HSE06 on r2SCAN+rVV10 geometries predicts that Hf-substituted perovskite SrTiO<sub>3</sub> (1 Hf on Ti sites per 4 formula units) (P1 phase, (001) film, biaxial strain of +2%) (remark: not checked against measurements; for one orientation of the dopants) has a computed energy gap of 4.17 eV.
HSE06 on r2SCAN+rVV10 geometries gives the 180° domain wall on (100) in polar orthorhombic (Pca21) ZrO2 (with the tetragonal pattern reversed and the polar layers in register, strained across the polar axis by -3% along a and 0% along b) (remark: not checked against measurements) a computed energy gap (of a single domain, on the supercell's k-mesh) of 5.56 eV, a computed energy gap (with the walls, on the supercell's k-mesh) of 5.32 eV, a VBM position relative to the single-domain VBM of 0.11 eV and a CBO relative to a single domain of -0.12 eV.
GGA-PBEsol gives wz-Al<sub>0.75</sub>Sc<sub>0.25</sub>N with a cation-site La concentration of 16.7% ((0001) film, biaxial strain ε = +1%, one quasi-random cation arrangement in an Al<sub>28</sub>Sc<sub>12</sub>La<sub>8</sub>N<sub>48</sub> cell) (remark: the same calculation in HSE06 missed its lab check) a computed energy gap (counting any defect levels) of 2.08 eV.
GGA-PBEsol gives wz-AlN with a cation-site Sc concentration of 33.3% ((0001) film, biaxial strain ε = -1%, one quasi-random cation arrangement in an Al<sub>32</sub>Sc<sub>16</sub>N<sub>48</sub> cell) (remark: the same calculation in HSE06 missed its lab check) a computed energy gap (counting any defect levels) of 3.41 eV.
HSE gives wurtzite-type AlN with gallium substituted on 4.17% and lutetium on 4.17% of the cation sites (zero stress, one Al<sub>44</sub>Ga<sub>2</sub>Lu<sub>2</sub>N<sub>48</sub> special quasirandom structure (SQS)) (remark: this method missed its lab check) a computed energy gap (counting any defect levels) of 5.30 eV.
HSE06 on r2SCAN+rVV10 geometries gives Hf<sub>0.5</sub>Zr<sub>0.5</sub>O<sub>2</sub> in the antipolar Pbca structure with a cation-site Si doping level of 6.25% (epitaxial constraint: polar phase (111), biaxial strain +1%, orientation of lowest energy for this phase, 1 SQS, Hf<sub>15</sub>Zr<sub>15</sub>Si<sub>2</sub>O<sub>64</sub>) (remark: not checked against measurements) a computed energy gap (counting any defect levels) of 5.24 eV.
HSE06 on r2SCAN+rVV10 geometries predicts that zincblende AlN with 6.25% B cation substitution (zero stress, one Al<sub>45</sub>B<sub>3</sub>N<sub>48</sub> special quasirandom structure (SQS)) (remark: this method missed its lab check) has a computed energy gap (counting any defect levels) of 4.47 eV.
HSE06 on r2SCAN+rVV10 geometries predicts that Ce-substituted Pca2₁ Hf<sub>0.5</sub>Zr<sub>0.5</sub>O<sub>2</sub>, 6.25% of cation sites ((111)-oriented film at +3% epitaxial strain, biaxial, one Hf<sub>15</sub>Zr<sub>15</sub>Ce<sub>2</sub>O<sub>64</sub> special quasirandom structure, uniform switching through the Pbcm phase, oxygen ions passing through the cation planes) has a computed energy gap (at the transition state) of 3.73 eV.
r²SCAN predicts that polar orthorhombic (Pca21) HfO<sub>2</sub> (lattice-matched to the polar phase's (101) plane under -3% biaxial strain, in its own preferred orientation by energy) (remark: not checked against measurements) has a computed energy gap of 4.98 eV.
DFT-LDA gives rutile TiO<sub>2</sub> with 2 Ti replaced by In and 2 interstitial hydrogen in a supercell of 8 formula units (lowest arrangement found, stress-free, space group Ima2) (remark: not checked against measurements) a computed energy gap of 2.14 eV.
HSE gives polar orthorhombic (Pca21) HfO2 with Pb on 6.25% of the cation sites and compensating vacancies on 3.12% of the O sites (stress-free, one quasi-random Hf30Pb2O62 cell) (remark: not checked against measurements) a computed energy gap (counting any defect levels) of 4.05 eV.
HSE06 on r2SCAN+rVV10 geometries gives the Ruddlesden–Popper (RP) compound Sr<sub>2</sub>TiO<sub>4</sub> ((001) film at -3% biaxial strain, space group Cmce) (remark: not checked against measurements) a computed energy gap of 3.84 eV.